First-principles data

According to GW (G₀W₀@r2SCAN), fluorite calcium difluoride has a theoretical electronic band gap of 11.55 eV. When it is measured, the band gap is 12.1 eV. According to r2SCAN+U, CoMnPtO6 (space group P-31c) has a magnitude of the Mn quadrupole coupling constant of 0.327 MHz, a highest nuclear quadrupole resonance frequency of manganese of 0.098 MHz, an EFG Vzz (O) of -10.9 ×10²¹ V/m², an EFG asymmetry parameter η at the O site of 0.61, a magnitude of the O quadrupole coupling constant of 6.74 MHz and a highest nuclear quadrupole resonance frequency of oxygen of 1.90 MHz. According to r2SCAN, RbSmMo2O8 (space group Pbcn) has a mean Rb Bader volume of 27.1 Å³, a mean Sm Bader volume of 14.8 Å³, a mean Mo Bader volume of 10.1 Å³ and a mean O Bader volume of 16.3 Å³. At the r2SCAN level, NaLi3GeO4 (space group I41/a) shows an effective mass of conduction electrons within the a–b plane of 0.51 m_e and an electron effective mass along the c axis of 0.53 m_e. At the r2SCAN+U level, Zn3V4(PO4)6 (space group P-1) shows a density-of-states mass of conduction electrons of 23 m_e, a conduction-band effective DOS at 300 K of 2.8e+21 cm^-3, an energy offset of the next same-spin conduction band of 0.00 eV, a hole density-of-states effective mass of 21 m_e, an effective DOS Nv (T = 300 K) of 2.4e+21 cm^-3 and a VB1–VB2 splitting in the spin channel of the VBM of 0.00 eV. At the r2SCAN level, YPdIn3 (space group Pnma) shows an average partial charge on yttrium by Bader partitioning of 1.59 e, an average partial charge on palladium by Bader partitioning of -1.06 e and an average partial charge on indium by Bader partitioning of -0.18 e. At the r2SCAN+rVV10 level, KTl2RuCl6 (space group Pmmn) shows a formation energy per atom of -1.26 eV atom⁻¹. According to r2SCAN, YGa4 (space group Imma) has an ε2 at 0.5 eV excluding the intraband (Drude) term of 131, an ε2 at 0.75 eV excluding the intraband (Drude) term of 69, an ε2 at 1 eV excluding the intraband (Drude) term of 58, an ε2 at 1.25 eV excluding the intraband (Drude) term of 59, an ε2 at 1.5 eV excluding the intraband (Drude) term of 56 and an ε2 at 2 eV excluding the intraband (Drude) term of 38.